rhombohedral SrTiB2O6 in R-3 by r2SCAN meta-GGA -> mass per unit volume 3.73 g/cm³, energy relative to competing phases 2 meV/atom, energy of cohesion 6.61 eV/atom
monoclinic GaCa2GeN in P21/m by r2SCAN meta-GGA -> computed energy gap 0.00 eV
hexagonal GaFe3Mg2 in P63/mmc by r2SCAN meta-GGA -> shear modulus G 50 GPa, E 126 GPa
Al4SnO7 in Pmn21 by r2SCAN meta-GGA -> mean atomic volume 13.5 Å³ per atom
tetragonal Cu2AgSbTe4(102) in I-42m by r2SCAN+rVV10 -> surface energy γ 0.40 J m⁻²
rhombohedral Y4GeS3(01-15) in R-3m by DFT (PBEsol) -> electron work function 3.37 eV
rhombohedral MgBiO3 in R3 by AFQMC on cohesion (against r2SCAN) -> change in cohesive energy on going from DFT to auxiliary-field QMC -0.02 eV/atom
SrCaMnO4 in I4mm by r2SCAN meta-GGA -> largest site-resolved magnetic moment 2.40 μB, μ_0M 0.00 T, magnetic energy difference ΔE = E_other − E_FM (lowest-energy other order) -75 meV per magnetic atom
BaSr2(PO4)2 in R-3m by HSE06 hybrid DFT -> computed minimum vertical gap between the valence and conduction bands 7.54 eV
triclinic HI3(111) in P-1 by r2SCAN+rVV10 -> surface energy γ 0.19 J m⁻²
hexagonal AlFeLiH6 in P63 by HSE06 hybrid DFT -> computed minimum vertical gap between the valence and conduction bands 3.50 eV
chalcophanite (ZnMn3O7·3H2O) by r2SCAN+U+rVV10 -> mass per unit volume 3.94 g/cm³, energy relative to competing phases -2 meV/atom; vs experiment: density = 4 g/cm³ (chalcophanite)